When CsLiCdO2 (C2/m) is calculated with SevenNet-l3i5 (machine-learned potential), the volume per atom is 18 Å³/atom. We ran HSE on Fe1 I4 Rb2 (P2_1) (remark: doubtful) and found that its calculated largest energy gap near the Fermi level is 3.378 eV. We ran EV93 on a (010)-oriented ordered AlP0.8Sb0.2 surface (Cm) (4.0 Å thick layer) and found that its CBM depth below vacuum is 3.3 eV. We ran GGA-PBEsol on Ru8SiGe7 (R3) and found that its compression modulus is 200 GPa. We ran r²SCAN on a (11-20)-oriented Al3 B1 N2 P2 surface (P3m1) (4.9 Å thick layer) and found that its CBM depth below vacuum is 3.7 eV. We ran vdW-DF-cx on a neutral Sn monovacancy (3-fold site) in In1 Ni2 Sn4 Y4 (P-1) (supercell size: 33 atoms) and found that its average DOS within approximately ±0.4 eV of the Fermi level is 0.555 states/eV per atom. When Ag1 Ce1 Pb1 (P6_3mc) is calculated with r²SCAN, the maximum site-projected spin moment is 1.004 μ_B. When a neutral Cl vacancy in Cs2TlTiCl6 (R-3) (30-atom cell) is calculated with r²SCAN, the average outward displacement of the defect's nearest neighbors is -0.014 Å and the largest displacement of a host atom is 1.672 Å. We ran HSE on the (100) surface of La2Ir2Ni (Immm) (6.4 Å film) and found that its WF is 2.9 eV. We ran HSE on a (11-20)-oriented Mn1 O6 Sr1 Te1 surface (P312) (5.1 Å thick layer) and found that its surface energy σ is 1.1 J m⁻². We ran r²SCAN on a neutral Se monovacancy (site 2 of 3) in Cd4 Hg3 Se3 Te4 (Cm) (supercell size: 42 atoms) and found that its average outward displacement of the defect's nearest neighbors is -0.069 Å and its largest displacement of a host atom is 1.801 Å. We ran HSE on substitutional Ag on the Ge site in ilmenite-type zinc metagermanate (1 of 8 replaced) (remark: doubtful: the run may have ended in a false, metastable or unconverged electronic or spin state) and found that its calculated largest energy gap near the Fermi level is 1.821 eV and its calculated HOMO-LUMO energy gap ΔEHL is 0.911 eV. We ran r²SCAN on a neutral Se-on-Te antisite defect (site 4 of 5) in ordered Sb2Se0.5Te2.5 (Imm2) (supercell size: 30 atoms) (remark: doubtful: the cells may differ in a second way, such as a distortion that only some of them made, so their differences needn't come from the stated change) and found that its average DOS within approximately ±0.4 eV of the Fermi level is 0.502 states/eV per atom. We ran HSE on Sr substituting for La in Ba2LaRuO6 (P-1) (1 in 4) (remark: not the ground state) and found that its calculated largest energy gap near the Fermi level is 0.793 eV, its calculated HOMO-LUMO energy gap ΔEHL is 0.331 eV, its net μ_spin per cell is 11 μ_B and its maximum site-projected spin moment is 2.167 μ_B. When Br5 Ge2 I1 Sr1 (Cm) is calculated with r2SCAN+rVV10, the mean nearest-neighbour (NN) distance of bromine for a coordination number of 3 is 2.902 Å and the mean nearest-neighbour (NN) distance of iodine for a coordination number of 3 is 3.070 Å. We ran r²SCAN on the (11-20) surface of In2Al2AsSb3 (P3m1) (8.8 Å film) and found that its CBM depth below vacuum is 3.8 eV. When substitutional N on the C site in C2 Ti1 V2 (Immm) (12.5% N substitution) is calculated with r²SCAN, the average DOS within approximately ±0.4 eV of the Fermi level is 0.412 states/eV per atom. We ran HSEsol on a (11-20)-oriented Cd1 Cl6 Sb1 Tl1 surface (P312) (3.4 Å thick layer) and found that its ionisation energy is 7.3 eV. When a neutral Ir vacancy (site 1 of 5) in Hf3TiIr12 (P4/mmm) (32-atom cell, from the pure elements) is calculated with SevenNet-0 (machine-learned potential), the defect formation energy is 1.8 eV. We ran r2SCAN+D3(BJ) on a (11-20)-oriented lutetium oxyselenide surface (P6_3/mmc) (7.4 Å thick layer) and found that its calculated minimum direct energy gap is 2.686 eV. When the (010) surface of Zn2SeTe (Cm) (4.1 Å film) is calculated with GGA-PBEsol, the surface energy σ is 0.3 J m⁻². We ran GGA-PBEsol on a (010)-oriented Hg1 Na1 Se1 surface (C2/m) (10.7 Å thick layer) and found that its calculated minimum direct energy gap is 1.460 eV. We ran HSE06+D3(BJ) on substitutional As on the S site (site 4 of 5) in ordered W0.75Mo0.25S1.25Te0.75 (Pm) (1 of 10 replaced) (remark: doubtful: it includes the strain energy of another functional's geometry) and found that its substitution energy is 2.0 eV. We ran r²SCAN on a slab model of the (100) surface of Ga2 V1 Zn1 (slab thickness of about 9 Å) and found that its average DOS within approximately ±0.2 eV of the Fermi level is 0.458 states/eV per atom, its near-EF spin polarization is -38.64 % and its maximum site-projected spin moment is 2.328 μ_B.